Simulation summary

Crystal, Case, Functional, Remark, Result
(100)-(2×1) Si0.5Ge0.5 with one F on each dimer atom, "etch step (*Ge)SiF3 → *GeF + SiF2(g) (SiF2 leaving; once the site has reacted with 2 F2), 1.22 nm² cell, Si site starting with 1.56, 1.59 and 1.59 Å bonds to F and one 2.36 Å bond to Ge", r²SCAN+rVV10, this method missed its lab check on barriers; a lower path may exist; one random arrangement of the alloy; other bonds change too; the products lie above the transition state; the saddle covers only part of the step; the saddle may be that of another motion, activation energy barrier 2.73 eV; overall barrier including desorption (largest rise from any state to a later one) 3.46 eV
hydroxylated MgO(111) whose bridging OH density is 13.1 nm⁻², "reaction OH* + CF3COOH → O2CCF3* + H2O (surface group's replacement), in-plane supercell area 0.91 nm²", ωB97M-V//r²SCAN+rVV10, not checked against measurements; a barrierless path may exist; a higher saddle may lie on the way; a lower path may exist; the saddle covers only a later part of the step; the saddle may be that of another motion, ΔE‡ (from the start of the path) 1.00 eV; relative energy of the transition state (zero = separated reactants) -0.15 eV; ΔE‡_rev (referenced to an intermediate) 1.17 eV
H-terminated Si(111) with one H per top-layer Si atom, "etch step Cl2(g) → Cl (on a further Si) + Cl (on its neighbour Si), with the surface's Si-Si and Si-Si and Si-H parted (the first reaction of Cl2 near the Si-Si back bond of (*Si)3SiH), 1.15 nm² slab cell", HSE06-D3(BJ)//r²SCAN+rVV10, r2SCAN+rVV10 missed its lab check on barriers; another bond may react more easily; its electronic state is in doubt, "activation barrier relative to the adsorbed state 0.84 eV; apparent activation barrier relative to the separated reactants 0.60 eV; reverse activation barrier, Ea,rev 1.61 eV; max_(i<j) (Ej − Ei) along the reaction path 0.84 eV"
"AlN(0001), with NH2 on three in four of the top Al atoms and NH3 on the rest, carrying the product of Mo(CO)6 → Mo(CO)5* + CO", "reaction Mo(CO)5* + H2 → Mo(CO)4(H2)* + CO, in-plane cell area 1.00 nm²", rev-vdW-DF2//r²SCAN+rVV10, not checked against measurements; a lower path may exist; the ligand could probably leave far faster unaided; the polar slab has an unscreened field; the saddle may be that of another motion, activation energy from the adsorbed state 1.44 eV; ΔETS (vs. separated reactants) 1.35 eV
amorphous HfO2 with 6.7 OH per nm², "reaction C4H12NSi* + H2O → C4H13NOSi + H* at a full inhibitor layer of bis(dimethylamino)dimethylsilane (bound by SiMe2(NMe2)2 + H* → SiC4H12N* + C2H7N; 1.7 per nm²), 1.19 nm² cell", optB88-vdW//r²SCAN+rVV10, r2SCAN+rVV10 missed its lab check on layers' densities and losses; one patch of a glass that a learned potential made; the saddle covers only part of the step, activation energy from the adsorbed state 1.48 eV; ΔETS (vs. separated reactants) 0.85 eV
pristine α-Al2O3(0001), "etch step CH3Cl(g) → CH3 (on 1 O) + Cl (on 1 Al) (CH3Cl breaking its C-Cl bond), 1.37 nm² slab cell", HSE06-D3(BJ)//r²SCAN+rVV10, not checked against measurements, "activation barrier relative to the adsorbed state 1.27 eV; apparent activation barrier relative to the separated reactants 0.27 eV; reverse activation barrier, Ea,rev 2.20 eV"
β-Si3N4(0001) with 6.0 NH2 and 6.0 NH per nm², "reaction N-H* + AlMe3 → N-AlMe2* + CH4 (first ligand exchange), 1.50 nm² cell", RPBE//r²SCAN+rVV10, r2SCAN+rVV10 missed its lab check on barriers, "activation barrier relative to the adsorbed state 1.13 eV; relative energy of the transition state (zero = separated reactants) 0.64 eV; energy barrier of the reverse surface reaction, from adsorbed products 1.35 eV"
amorphous-phase MgSiO3, "reaction Si-O + NH3 → Si-NH2 + H-O of one molecule with one Si-O bond, representative scissile bond of 1.63 Å, attacked Si center 4-fold coordinated by O, departing O 2-fold by Si with a bond angle of 125°", PBE0-D3(BJ) on r²SCAN+rVV10 geometries, "barely checked against measurements; a learned potential made the glass; other bonds change too; probably about 0.2 eV too low, to judge by coupled cluster on molecules; the search is unsure in glasses with a metal; includes the molecule's move from another atom, where it may react more easily", E_act with respect to the molecule's most favorable state next to the bond 3.77 eV
amorphous-phase GeS2, "reaction S-S + HF → S-F + H-S of one molecule with one S-S bond, at the bond site of the lowest-energy saddle point identified", r²SCAN on r²SCAN+rVV10 geometries, "barely checked against measurements; a learned potential made the glass; probably about 0.2 eV too low, to judge by coupled cluster on molecules", E_act with respect to the molecule's most favorable state next to the bond 2.19 eV
clean (100)-oriented TiN surface, "reaction Ru(EtCp)2 → C14H17Ru* + H* (by C-H scission, on the surface's metal atoms; Ru(EtCp)2 = bis(ethylcyclopentadienyl)ruthenium) at a full inhibitor layer of N,N-dimethylaniline (bound by PhNMe2 → C8H10N* + ½ H2; 2.2 per nm²), in-plane cell area 1.78 nm²", r²SCAN+rVV10, not checked against measurements; a higher saddle may lie on the way; its electronic state is in doubt, activation energy from the adsorbed state 3.09 eV
"methylated amorphous SiO2 (a model of SiOCH), with 2.8 Si-CH3 and 1.4 OH per nm², carrying the product of O-H* + Ru(cymene)(chd) → O-Ru(cymene)(chd·H)*", "reaction Ru(cymene)(chd·H)* + H2 → RuH(cymene)* + chd·H2, 1.45 nm² cell", HSE06-D3(BJ)//r²SCAN+rVV10, not checked against measurements; a higher saddle may lie on the way; a lower path may exist; one patch of a glass that a learned potential made; the slab may have a lower form, activation energy from the adsorbed state 0.58 eV; ΔETS (vs. separated reactants) 0.49 eV
H-covered GaP(001)-2×2, "reaction CH3(g) + H* → CH4(g) (abstraction by a radical) at a surface P atom, one H on each dimer, 1.18 nm² cell", r²SCAN+rVV10, this method missed its lab check on barriers; no saddle was found, ΔE‡ (from the start of the path) 0.00 eV; overall energy barrier including desorption (largest rise from any state to a later one) 0.16 eV
"a-InGaZnO4 surface, OH coverage 6.9 nm⁻²", "reaction O-SnMe3* + H2O → O-SnMe2(OH)* + CH4 (co-reactant's ligand exchange; following O-H* + SnMe4 → O-SnMe3* + CH4; the grafted Sn is bonded to one O of the surface), in-plane supercell area 1.16 nm²", HSE06-D3(BJ)//r²SCAN+rVV10, r2SCAN+rVV10 missed its lab check on barriers; a lower path may exist; one patch of a glass that a learned potential made, "activation barrier relative to the adsorbed state 1.61 eV; relative energy of the transition state (zero = separated reactants) 0.92 eV; energy barrier of the reverse surface reaction, from adsorbed products 1.84 eV; overall energy barrier including desorption (largest rise from any state to a later one) 1.61 eV"
clean W(110) surface, "reaction CH3O3S* → CH3O2S* + O* at a full inhibitor layer of methanesulfonic acid (bound by MeSO3H → CH3SO3* + ½ H2; 6.1 per nm²), in-plane cell area 1.48 nm²", RPBE//r²SCAN+rVV10, r2SCAN+rVV10 missed its lab check on layers' densities and losses, activation energy Ea 1.29 eV
amorphous WO3 with 4.1 OH per nm² (a model of tungsten's native oxide), "reaction O-[C5H13O2Si]* + Hf(NMe2)4 → O-Hf(NMe2)3* + [C5H13O2Si]NMe2 (Hf(NMe2)4 = tetrakis(dimethylamido)hafnium) at a full inhibitor layer of trimethoxy(propyl)silane (bound by Si(nPr)(OMe)3 + H* → SiC5H13O2* + CH4O; 2.0 per nm²), 1.46 nm² cell", rev-vdW-DF2//r²SCAN+rVV10, "not checked against measurements; from a constrained structure, not a true saddle; its electronic state is in doubt; one patch of a glass that a learned potential made", activation energy from the adsorbed state 2.25 eV
otherwise H-covered Ge(001) with a (2×1) reconstruction, "reaction SiH3* → SiH* + H2(g) (elimination from an adsorbed fragment; the group's H leaves with one of its own H atoms) at the two atoms of one dimer (Ge-SiH3 and Ge-H), in-plane supercell area 2.56 nm²", RPBE//r²SCAN+rVV10, not checked against measurements, "barrier height 2.11 eV; energy barrier of the reverse surface reaction, from adsorbed products 0.37 eV"